Measurements on unstrained ZnTe (sphalerite, F-43m) find a band gap of 2.25 eV (at Γ). When ZnTe (zinc telluride) (P6_422, hexagonal) (ε_[1-100] = -0.8%, uniaxial) is calculated with evGW0@r²SCAN, the calculated band gap is 1.5 eV. When ordered Sc0.5Ga0.5N (P4/nmm, tetragonal) is calculated with r²SCAN+D3(BJ), the formation energy is -1.2 eV/atom. We ran r2SCAN meta-GGA on Ti4AlSn (C2/m, monoclinic) and found that its volume is 17 Å³/atom. We ran BEEF-vdW on Au2P2TeSe3 (P1, triclinic) and found that its volume is 27 Å³/atom. When WRh3 (P63/mmc) is calculated with r2SCAN meta-GGA, the density of states within about 0.2 eV of the Fermi level is 0.727 states/eV per atom. We ran DFT (PBEsol) on B3GaP4 (P3m1) and found that its calculated band gap is 0.0 eV. When Zn3Al (R-3m) is calculated with r2SCAN meta-GGA, the formation energy is 0.0 eV/atom. When Ag2InAlS2Se2 (P1) is calculated with HISS (remark: without LO-TO splitting), the highest zone-center phonon frequency is 435 cm-1. We ran r2SCAN meta-GGA on MnSbO2I (P2_1/m, monoclinic) (in the CdSbO2I lattice) (remark: without LO-TO splitting) and found that its highest zone-center phonon frequency is 528 cm-1. When ZnInNO (Pmc21) is calculated with DFT-LDA, the formation energy is -1.0 eV/atom. When In4C3 (R-3m, rhombohedral) is calculated with HSE06 hybrid DFT (remark: without LO-TO splitting), the highest zone-center phonon frequency is 555 cm-1. When In2NbVO8 (P2) is calculated with rMGGAC, the mean electron effective mass is 2.08 m_e. As measured, In0.5Al0.5N (alloy, wurtzite, P63mc) has an optical gap of 2.56 eV (film, sputtered on sapphire, degenerate n-type 10^20-10^21 cm-3, Burstein-Moss shifted). We ran BEEF-vdW on ordered In0.5Al0.5N (I-42d, tetragonal) (ε_[001] = -0.5%, uniaxial) and found that its calculated smallest direct gap is 1.344 eV. We ran N12 on Sr3AsCl3 (Pm-3m, cubic) and found that its mean electron effective mass is 0.44 m_e. We ran PBEsol+SOC on Rb2VMnF6 (Fm-3m, cubic) and found that its largest spin moment on one atom is 4.488 μB and its largest orbital moment on one atom, in size is 0.045 μB. We ran rVV10 on ZrMo2O8 (C2/m) (+3.38% shear strain between [100] and [010]) and found that its lowest optical phonon at the zone centre (negative if imaginary) is 66.38 cm⁻¹.